r2SCAN with spin–orbit coupling gives holes in SnGeO4 (Cmmm) a Seebeck coefficient S at T = 900 K and doping concentration 1e+18 cm⁻³ of 696 μV/K, a Seebeck coefficient S at T = 900 K and doping concentration 1e+19 cm⁻³ of 498 μV/K, a Seebeck coefficient S at T = 900 K and doping concentration 1e+20 cm⁻³ of 303 μV/K and a Seebeck coefficient S at T = 900 K and doping concentration 1e+21 cm⁻³ of 136 μV/K.
r2SCAN with spin–orbit coupling predicts that valence-band holes in Li₁₆N₈OTa₂ (R3̄, no. 148) has a Seebeck coefficient S at T = 900 K and doping concentration 1e+18 cm⁻³ of 861 μV/K, a Seebeck coefficient S at T = 900 K and doping concentration 1e+19 cm⁻³ of 662 μV/K, a Seebeck coefficient S at T = 900 K and doping concentration 1e+20 cm⁻³ of 464 μV/K and a Seebeck coefficient S at T = 900 K and doping concentration 1e+21 cm⁻³ of 266 μV/K.
HSE06 with spin–orbit coupling gives conduction electrons in BaBi₂MgSr (Cmc2₁, no. 36) a Seebeck coefficient S at T = 900 K and doping concentration 1e+18 cm⁻³ of -75 μV/K, a Seebeck coefficient S at T = 900 K and doping concentration 1e+19 cm⁻³ of -243 μV/K and a Seebeck coefficient S at T = 900 K and doping concentration 1e+20 cm⁻³ of -148 μV/K.
HSE06 with spin–orbit coupling gives valence-band holes in As₂SnZn (P4̄m2, no. 115) a Seebeck coefficient S at T = 900 K and doping concentration 1e+18 cm⁻³ of -37 μV/K, a Seebeck coefficient S at T = 900 K and doping concentration 1e+19 cm⁻³ of 371 μV/K, a Seebeck coefficient S at T = 900 K and doping concentration 1e+20 cm⁻³ of 230 μV/K and a Seebeck coefficient S at T = 900 K and doping concentration 1e+21 cm⁻³ of 98 μV/K.
HSE06 with spin–orbit coupling gives valence-band holes in CdMgTe₂ (R3m, no. 160) a Seebeck coefficient S at T = 900 K and doping concentration 1e+18 cm⁻³ of 640 μV/K, a Seebeck coefficient S at T = 900 K and doping concentration 1e+19 cm⁻³ of 442 μV/K, a Seebeck coefficient S at T = 900 K and doping concentration 1e+20 cm⁻³ of 253 μV/K and a Seebeck coefficient S at T = 900 K and doping concentration 1e+21 cm⁻³ of 96 μV/K.
HSE06 with spin–orbit coupling gives holes in rock-salt CaTe (Fm-3m) a Seebeck coefficient S at T = 900 K and doping concentration 1e+18 cm⁻³ of 589 μV/K, a Seebeck coefficient S at T = 900 K and doping concentration 1e+19 cm⁻³ of 392 μV/K, a Seebeck coefficient S at T = 900 K and doping concentration 1e+20 cm⁻³ of 204 μV/K and a Seebeck coefficient S at T = 900 K and doping concentration 1e+21 cm⁻³ of 69 μV/K.
r2SCAN with spin–orbit coupling gives valence-band holes in KNaO₄S (P3m1, no. 156) (remark: The holes are so heavy that they may hop rather than move in bands, which the calculation assumes) a Seebeck coefficient S at T = 900 K and doping concentration 1e+18 cm⁻³ of 893 μV/K, a Seebeck coefficient S at T = 900 K and doping concentration 1e+19 cm⁻³ of 695 μV/K, a Seebeck coefficient S at T = 900 K and doping concentration 1e+20 cm⁻³ of 496 μV/K and a Seebeck coefficient S at T = 900 K and doping concentration 1e+21 cm⁻³ of 298 μV/K.
HSE06 with spin–orbit coupling gives conduction electrons in As₃CuO₈ (C2/m, no. 12) a Seebeck coefficient S at T = 900 K and doping concentration 1e+18 cm⁻³ of -496 μV/K, a Seebeck coefficient S at T = 900 K and doping concentration 1e+19 cm⁻³ of -384 μV/K, a Seebeck coefficient S at T = 900 K and doping concentration 1e+20 cm⁻³ of -197 μV/K and a Seebeck coefficient S at T = 900 K and doping concentration 1e+21 cm⁻³ of -56 μV/K.
HSE06 with spin–orbit coupling predicts that electrons in Lu2Sn2O7 (Fd-3m) has a Seebeck coefficient S at T = 900 K and doping concentration 1e+18 cm⁻³ of -496 μV/K, a Seebeck coefficient S at T = 900 K and doping concentration 1e+19 cm⁻³ of -301 μV/K and a Seebeck coefficient S at T = 900 K and doping concentration 1e+20 cm⁻³ of -127 μV/K.
r2SCAN with spin–orbit coupling predicts that electrons in AgZn2AlSe4 (I-42m) has a Seebeck coefficient S at T = 900 K and doping concentration 1e+18 cm⁻³ of -394 μV/K, a Seebeck coefficient S at T = 900 K and doping concentration 1e+19 cm⁻³ of -206 μV/K and a Seebeck coefficient S at T = 900 K and doping concentration 1e+20 cm⁻³ of -73 μV/K.
r2SCAN with spin–orbit coupling gives electrons in NaAlSi (P4/nmm) (remark: The undoped crystal's own electrons and holes change the coefficient by 10 μV/K or more up to 10²⁰ per cm³ at 300 K, up to 10²⁰ at 600 K and up to 10²⁰ at 900 K, and the second set's often at heavier doping and lower temperature too. Those values, of which some even have their sign reversed, hang on the overlap, and on giving electrons and holes the same relaxation time. r2SCAN can close a real gap. HSE06 gives these bands no gap) a Seebeck coefficient S at T = 900 K and doping concentration 1e+18 cm⁻³ of 55 μV/K, a Seebeck coefficient S at T = 900 K and doping concentration 1e+19 cm⁻³ of 54 μV/K, a Seebeck coefficient S at T = 900 K and doping concentration 1e+20 cm⁻³ of 47 μV/K and a Seebeck coefficient S at T = 900 K and doping concentration 1e+21 cm⁻³ of -60 μV/K.
HSE06 with spin–orbit coupling gives conduction electrons in Ag₂F₅In (Cmcm, no. 63) a Seebeck coefficient S at T = 900 K and doping concentration 1e+18 cm⁻³ of -557 μV/K, a Seebeck coefficient S at T = 900 K and doping concentration 1e+19 cm⁻³ of -360 μV/K and a Seebeck coefficient S at T = 900 K and doping concentration 1e+20 cm⁻³ of -175 μV/K.
r2SCAN with spin–orbit coupling predicts that conduction electrons in C₄H₁₄F₅InN₂ (Ibam, no. 72) has a Seebeck coefficient S at T = 900 K and doping concentration 1e+18 cm⁻³ of -689 μV/K, a Seebeck coefficient S at T = 900 K and doping concentration 1e+19 cm⁻³ of -491 μV/K, a Seebeck coefficient S at T = 900 K and doping concentration 1e+20 cm⁻³ of -294 μV/K and a Seebeck coefficient S at T = 900 K and doping concentration 1e+21 cm⁻³ of -108 μV/K.
HSE06 with spin–orbit coupling gives electrons in Rb2(N3)I (P4/mbm) a Seebeck coefficient S at T = 900 K and doping concentration 1e+18 cm⁻³ of -626 μV/K, a Seebeck coefficient S at T = 900 K and doping concentration 1e+19 cm⁻³ of -428 μV/K, a Seebeck coefficient S at T = 900 K and doping concentration 1e+20 cm⁻³ of -233 μV/K and a Seebeck coefficient S at T = 900 K and doping concentration 1e+21 cm⁻³ of -78 μV/K.
HSE06 with spin–orbit coupling predicts that conduction electrons in MgO₆PdTe (P3̄1c, no. 163) has a Seebeck coefficient S at T = 900 K and doping concentration 1e+18 cm⁻³ of -844 μV/K, a Seebeck coefficient S at T = 900 K and doping concentration 1e+19 cm⁻³ of -646 μV/K, a Seebeck coefficient S at T = 900 K and doping concentration 1e+20 cm⁻³ of -447 μV/K and a Seebeck coefficient S at T = 900 K and doping concentration 1e+21 cm⁻³ of -250 μV/K.
HSE06 with spin–orbit coupling gives electrons in bixbyite In2O3 (Ia-3) a Seebeck coefficient S at T = 900 K and doping concentration 1e+18 cm⁻³ of -444 μV/K, a Seebeck coefficient S at T = 900 K and doping concentration 1e+19 cm⁻³ of -251 μV/K and a Seebeck coefficient S at T = 900 K and doping concentration 1e+20 cm⁻³ of -93 μV/K.
r2SCAN with spin–orbit coupling gives electrons in Cu3ScS3 (R-3) (remark: The undoped crystal's own electrons and holes change the coefficient by 10 μV/K or more up to 10¹⁸ per cm³ at 900 K, and the second set's often at heavier doping and lower temperature too. Those values hang on the gap, and on giving electrons and holes the same relaxation time. r2SCAN usually makes a gap too narrow. HSE06 gives these bands a gap of 1.95 eV) a Seebeck coefficient S at T = 900 K and doping concentration 1e+18 cm⁻³ of -573 μV/K, a Seebeck coefficient S at T = 900 K and doping concentration 1e+19 cm⁻³ of -569 μV/K, a Seebeck coefficient S at T = 900 K and doping concentration 1e+20 cm⁻³ of -374 μV/K and a Seebeck coefficient S at T = 900 K and doping concentration 1e+21 cm⁻³ of -183 μV/K.
HSE06 with spin–orbit coupling gives electrons in PbZrO3 (Cm) a Seebeck coefficient S at T = 900 K and doping concentration 1e+18 cm⁻³ of -526 μV/K, a Seebeck coefficient S at T = 900 K and doping concentration 1e+19 cm⁻³ of -330 μV/K and a Seebeck coefficient S at T = 900 K and doping concentration 1e+20 cm⁻³ of -152 μV/K.
HSE06 gives holes in DyAuGe (P63mc) a Seebeck coefficient S at T = 900 K and doping concentration 1e+18 cm⁻³ of -21 μV/K, a Seebeck coefficient S at T = 900 K and doping concentration 1e+19 cm⁻³ of -20 μV/K and a Seebeck coefficient S at T = 900 K and doping concentration 1e+20 cm⁻³ of -7 μV/K.
HSE06 with spin–orbit coupling gives valence-band holes in CNTh (C2/m, no. 12) a Seebeck coefficient S at T = 900 K and doping concentration 1e+18 cm⁻³ of 716 μV/K, a Seebeck coefficient S at T = 900 K and doping concentration 1e+19 cm⁻³ of 517 μV/K, a Seebeck coefficient S at T = 900 K and doping concentration 1e+20 cm⁻³ of 319 μV/K and a Seebeck coefficient S at T = 900 K and doping concentration 1e+21 cm⁻³ of 125 μV/K.
HSE06 with spin–orbit coupling predicts that valence-band holes in AuKNa₂O₂ (Pnnm, no. 58) (remark: The holes are so heavy that they may hop rather than move in bands, which the calculation assumes) has a Seebeck coefficient S at T = 900 K and doping concentration 1e+18 cm⁻³ of 860 μV/K, a Seebeck coefficient S at T = 900 K and doping concentration 1e+19 cm⁻³ of 661 μV/K, a Seebeck coefficient S at T = 900 K and doping concentration 1e+20 cm⁻³ of 463 μV/K and a Seebeck coefficient S at T = 900 K and doping concentration 1e+21 cm⁻³ of 264 μV/K.
r2SCAN with spin–orbit coupling gives valence-band holes in tetragonal CdCu₂GeSe₄ (remark: The undoped crystal's own electrons and holes change the coefficient by 10 μV/K or more up to 10¹⁹ per cm³ at 300 K, up to 10¹⁹ at 600 K and up to 10²⁰ at 900 K, and the second set's often at heavier doping and lower temperature too. Those values, of which some even have their sign reversed, hang on the gap, and on giving electrons and holes the same relaxation time. r2SCAN usually makes a gap too narrow. HSE06 gives these bands a gap of 0.82 eV) a Seebeck coefficient S at T = 900 K and doping concentration 1e+18 cm⁻³ of -69 μV/K, a Seebeck coefficient S at T = 900 K and doping concentration 1e+19 cm⁻³ of -1 μV/K, a Seebeck coefficient S at T = 900 K and doping concentration 1e+20 cm⁻³ of 277 μV/K and a Seebeck coefficient S at T = 900 K and doping concentration 1e+21 cm⁻³ of 158 μV/K.
HSE06 gives conduction electrons in ErO₄V (I4₁/amd, no. 141) a Seebeck coefficient S at T = 900 K and doping concentration 1e+18 cm⁻³ of -654 μV/K, a Seebeck coefficient S at T = 900 K and doping concentration 1e+19 cm⁻³ of -456 μV/K, a Seebeck coefficient S at T = 900 K and doping concentration 1e+20 cm⁻³ of -262 μV/K and a Seebeck coefficient S at T = 900 K and doping concentration 1e+21 cm⁻³ of -99 μV/K.
r2SCAN with spin–orbit coupling predicts that conduction electrons in CaMgO₆Si₂ (C2/c, no. 15) has a Seebeck coefficient S at T = 900 K and doping concentration 1e+18 cm⁻³ of -544 μV/K, a Seebeck coefficient S at T = 900 K and doping concentration 1e+19 cm⁻³ of -347 μV/K and a Seebeck coefficient S at T = 900 K and doping concentration 1e+20 cm⁻³ of -163 μV/K.